DFT results

DFT-PBEsol gives MgPb2Se5Sn2 (R3m) a N(E) within ~0.2 eV of E_F of 0.021 states/eV per atom.
vdW-DF3-opt2 predicts that Pd8Zr (I4/mmm) (at 2 GPa) has a N(E) within ~0.2 eV of E_F of 0.943 states/eV per atom.